DFT results

Ag2CuSbS4 in I-42m, (102) surface
functional: r²SCAN+rVV10
E_surf: 0.46 J/m^2

MgRuSb in F-43m, (210) face
functional: r²SCAN+rVV10
E_surf: 0.86 J/m^2

Ti5VRh6 in Immm, (001) face
functional: DFT (LDA)
E_surf: 2.57 J/m^2

chalcopyrite silver aluminium selenide in I-42d, (211) face
functional: DFT-r2SCAN
E_surf: 0.52 J/m^2